Computed values

V3S4 [C2/m, #12], (110) surface, 6.1 Å film; r2SCAN meta-GGA (remark: not the ground state; doubtful); magnetic moment per atom: 0.29 μB per atom
Co2Pt2Cu [Imm2], (110) surface, 8.5 Å film; DFT (PBEsol); magnetic moment per atom: 0.85 μB per atom
MnFe4Pd2Ni [P4/mmm]; DFT (PBEsol); magnetic moment per atom: 1.92 μB per atom
VFeSb [P63/mmc, #194], (11-20) surface, 8.7 Å film; r2SCAN meta-GGA (remark: doubtful); magnetic moment per atom: 0.30 μB per atom
CuSO4 [P21/m], sheet, 1 layer; r2SCAN+D4 (remark: not the ground state); magnetic moment per atom: 0.17 μB per atom
Cs4CrTe4 [I-42m, #121], (110) surface, 21.2 Å film; DFT (PBEsol); magnetic moment per atom: 0.22 μB per atom
VO [R-3m, #166], (11-20) surface, 9.2 Å film; DFT (PBEsol) (remark: doubtful); magnetic moment per atom: 0.09 μB per atom
Mn2CrCGe [I4/mcm, #140], (100) surface, 7.8 Å film; DFT (PBEsol); magnetic moment per atom: 0.99 μB per atom
Co2AlSi, (110)-cut slab, about 8 Å thick (on the ordered crystal's own axes), with Zn for the outermost Al; GAM; magnetic moment per atom: 0.26 μB per atom
Fe7Co2 [P-3m1, #164], (10-10) surface, 3.4 Å film; HSE06 hybrid DFT; magnetic moment per atom: 2.81 μB per atom
VNbO4 [C2/m], (001) surface, 12.5 Å film; HSE06 hybrid DFT; magnetic moment per atom: 0.33 μB per atom
KCrO2 [P63/mmc, #194], (11-20) surface, 7.6 Å film; DFT-LDA (remark: not the ground state); magnetic moment per atom: 0.75 μB per atom
KGdPdO3 [C2/m]; DFT (PBEsol); magnetic moment per atom: 1.17 μB per atom
BaRuPtO6 [P312, #149], (11-20) surface, 10.5 Å film; optB88-vdW; magnetic moment per atom: 0.11 μB per atom
MnCo2Al, (110)-cut slab, about 10 Å thick, with Sn for the outermost Al; DFT (PBEsol); magnetic moment per atom: 0.99 μB per atom
hexagonal perovskite RbCoCl3; r2SCAN+rVV10; magnetic moment per atom: 0.60 μB per atom